r²SCAN+rVV10 gives NaBeBO3 (P2_1/c) a bulk modulus B0 of 70 GPa.
r2SCAN meta-GGA gives Li2Ga2O(BO3)2 (Ama2) a net magnetization of 0.00 μB per atom.